According to optB88-vdW//PBE0-D3(BJ), the gas-phase reaction MeCpH → cyclo[C(CH2)CHCHCHCH] + H2 (MeCpH: 1-methylcyclopentadiene) (remark: not checked against measurements) has an enthalpy change for the reaction at 298 K of 101.8 kJ mol⁻¹.
At the ωB97M(2)//PBE0-D3(BJ) level, the gas-phase reaction WF6 + H2O → WF5(OH) + HF (remark: not checked against measurements) shows a ΔH(298 K) of reaction of 17.9 kJ mol⁻¹.